Simulation summary

At the rev-vdW-DF2 level, the reaction SiH* → H* + Si* on Mo/Si-terminated tetragonal MoSi2(110) shows a TS Si···H distance (bond cleavage) of 2.08 Å, a rigid-slab imaginary frequency at the first-order saddle point, given as a positive number of 191 cm^-1, a total net Bader charge of the adsorbed species in the TS geometry of -0.08 e and a zero-point energy correction to the forward activation energy of -0.06 eV.